Calculated properties

Crystal, Space group, Case, expt., Functional, Remark, Result
Zn3CdO2SeS, P1, -, -, SevenNet-0 (machine-learned potential), -, E_f -0.96 eV/atom
Sc5Al2N7, R-3m, ε_biax = +1% in the (0001) plane, -, DFT-HSE06, -, calculated minimum vertical band gap 2.526 eV
B2NP, I-42d, -, -, SOGGA11, -, elastic tensor component C13 136.6 GPa; elastic tensor component C33 476.9 GPa; elastic tensor component C44 260.5 GPa; Poisson's ratio (Voigt–Reuss–Hill average) 0.155; H_V (empirical estimate) 34.12 GPa; aggregate compressional wave velocity V_P 12.97 km/s
BaAgP, P63/mmc, -, -, DFT-PBEsol, -, elastic tensor component C44 33.16 GPa; Poisson's ratio (Voigt–Reuss–Hill average) 0.247; aggregate compressional wave velocity V_P 4.191 km/s; transverse acoustic velocity v_T in polycrystalline form 2.431 km/s; elastic Debye temperature θ_D 274.6 K
GeSi3, R-3, uniaxial [0001] strain of +1%, -, DFT-HSE06, doubtful, calculated minimum vertical band gap 0.225 eV
CuZn2As2O8, P-1, -, "density 5.23 g/cm³ (stranskiite, single crystal, measured specific gravity)", DFT-r2SCAN, -, lattice parameter a 5.072 Å; b lattice parameter 5.303 Å; c 6.690 Å; mass per unit volume 5.032 g/cm^3; ⟨d_NN⟩ 1.747 Å
K2InTlI6, R3, -, -, DFT-r2SCAN, -, static dielectric constant 10.1
La4Cu2LiZnSi4, Imm2, -, -, SevenNet-l3i5 (machine-learned potential), doubtful: the cell and its end members may not have kept one structure, mixing energy relative to La2CuZnSi2 and La2CuLiSi2 in the P-6m2 structure -11.60 meV atom⁻¹
Ca2CdIBr5, Cm, uniaxial [010] strain of +1.2%, -, r2SCANh+SOC, -, calculated E_g 3.75 eV
BaAg2Sn2, I4/mmm, -, -, TM, doubtful: the cell isn't fully relaxed, DOS within ~0.2 eV of E_F 0.364 states/eV per atom
VCo3Si4, R3, -, -, DFT-PBEsol, -, mean atomic volume 11.3 Å³/atom
CuGaSeTe, I212121, -, -, DFT-PBEsol, -, mean atomic volume 24.1 Å³/atom
BeHgGeTe4, I-4, -, -, DFT-PBEsol, -, B_0 35 GPa
YAl2S3, P-3m1, -, -, DFT-PBEsol, -, B_0 83 GPa
cadmium germanium diphosphide chalcopyrite, -, -, "density 4.48 g/cm³ (chalcopyrite), a = 5.738, c = 10.765 Å (chalcopyrite, single crystal, X-ray diffraction)", DFT-r2SCAN, -, mass per unit volume 4.565 g/cm^3; ⟨d_NN⟩ 2.394 Å; lattice parameter a 5.760 Å; c 10.83 Å; P-site bond length averaged over the 4 nearest neighbours 2.450 Å
O (oxygen), Cmcm, -, -, rev-vdW-DF2, -, mean atomic volume 11.7 Å³/atom